First-principles data

Calculations on a neutral phosphorus monovacancy (V_P) (site 1 of 4) in In6P4AsSb (space group C2, monoclinic) (periodic cell with 36 atoms) with r2SCAN+D3(BJ)-ATM yield a calculated HOMO-LUMO energy gap ΔE_HL of 0.000 eV. Calculations on In7AlAs3Sb5 (space group P3m1, trigonal) with r2SCAN+D3(BJ) yield a calculated HOMO-LUMO energy gap ΔE_HL of 0.000 eV.